Computed values

crystal	space group	functional	formation energy [eV per atom]
Cu2F2O	C2/c	r2SCAN+U+rVV10	-1.46
Au2RuTe3	Pm	r2SCAN+rVV10	-0.17
RhVOF4	P-1	r2SCAN+U	-2.38
In2NiPd5	I4mm	DFT (r2SCAN)	-0.42